initially clean GaAs(110) after adsorption of 13.3 H atoms per nm², surface area of 1.35 nm² per cell / r²SCAN+rVV10 (remark: a rebuilt layer, which a real surface needn't reach; from a provisional projection) / mean ICOHP of the intact back bonds to As before the modification (surface Ga bonded to 1 H of the added atoms): -5.34 eV / mean ICOHP of the intact back bonds to As after the modification (surface Ga bonded to 1 H of the added atoms): -4.87 eV